DFT results

| compound | system | theory | remark | result |
|---|---|---|---|---|
| the reaction IrF6* → IrF5* + F* on Ir(211) precovered with 7.3 O per nm² | 1.09 nm² cell | harmonic transition-state theory on r2SCAN+rVV10//rev-vdW-DF2 | the same calculation in rev-vdW-DF2 missed its lab check on clean surfaces' barriers; the layer rearranges into a higher form than its reference, and a lower one may exist; may be too fast, as any rise to the separated fragments isn't counted | log10 k_f(200 °C) in s⁻¹ 2.4; log10 k_f(300 °C) in s⁻¹ 4.2; log10 k_f(400 °C) in s⁻¹ 5.5 |
| dissociation of adsorbed RhF6 into adsorbed RhF5 and F on C2H5-precovered Rh(111) (5.0 C2H5 per nm²) | 1.01 nm² cell | harmonic transition-state theory on optB88-vdW//rev-vdW-DF2 | the same calculation in rev-vdW-DF2 missed its lab check on clean surfaces' barriers; may be too fast, as any rise to the separated fragments isn't counted | log10 k_f(200 °C) in s⁻¹ 3.4; log10 k_f(300 °C) in s⁻¹ 5.2; log10 k_f(400 °C) in s⁻¹ 6.5 |
| reaction MoH2Cp2* → MoH2(Cp)* + (Cp)* on Mo(321) precovered with 1.8 (Cp) per nm² | 1.67 nm² cell | harmonic transition-state theory on optB88-vdW//rev-vdW-DF2 | the same calculation in rev-vdW-DF2 missed its lab check on clean surfaces' barriers; an adsorbate's ring lies on the surface, and has nearly left its metal; an adsorbed state may be short-lived; it may split as it lands; the barrier may be far too high, as the path may not begin at the reactant's lowest pose; may be too fast, as any rise to the separated fragments isn't counted | log10 k_f(200 °C) in s⁻¹ 7.1; log10 k_f(300 °C) in s⁻¹ 8.0; log10 k_f(400 °C) in s⁻¹ 8.7 |
| CH3CH2I* → C2H5* + I* step on an Ru(0001) surface pre-dosed with 4.9 C2H5 per nm² | 1.02 nm² cell | harmonic transition-state theory on rev-vdW-DF2 | this method missed its lab check on clean surfaces' barriers; the layer has a lower arrangement that the search missed; the program warned about an electronic state; the search may have missed a lower arrangement of the layer | log10 k_f(200 °C) in s⁻¹ 8.7; log10 k_f(300 °C) in s⁻¹ 9.4; log10 k_f(400 °C) in s⁻¹ 9.9; log₁₀(k_−1/s⁻¹), reverse step, per site with θ = 1 for each reacting adsorbate, T = 300 °C -3.4 |